First-principles data

Calculations on an O atom (bonded to 1 In, 2 Ga and 1 Zn; 3.64 Å from the defect) at an O vacancy holding one H (charge +1; as H on metal; the missing O was bonded to 3 In; nearest metals In at 1.9 Å, In at 2.2 Å, In at 2.3 Å, Ga at 2.9 Å and Ga at 3.5 Å) in amorphous InGaZnO4 (cooled at 3 K/ps) with LAK on r2SCAN geometries (remark: such values missed their lab check; a learned potential made the glass) yield a ¹⁷O NMR quadrupolar coupling parameter C_Q of -1.99 MHz.